crystal & symmetry & case & functional & result \\
\hline
FeCo5 & P-62m & Pd substituting for Co (next to 10 Co and 2 Fe), 1 in 30 & r2SCAN & density of states within about 0.4 eV of the Fermi level 0.918 states/eV per atom; spin polarisation near the Fermi level -72.78 %; net spin moment of the cell 65.29 μB; largest spin moment on one atom 2.751 μB \\
WMo2Se2Te4 & P-6m2 & neutral Mo-on-W antisite, 36-atom cell & HSE06 & calculated widest gap near the Fermi level 0.772 eV; calculated gap between filled and empty levels 0.772 eV \\
thallium lead hafnium selenide (Tl₂PbHfSe₄) & C2/c & neutral Pb-on-Tl antisite defect (Pb(Tl)), 32-atom cell, from the pure elements & PBEsol & formation energy 0.9 eV \\
La6Rh2CoPt & R3 & neutral H interstitial, 30-atom cell & HSE06 & density of states within about 0.4 eV of the Fermi level 0.549 states/eV per atom \\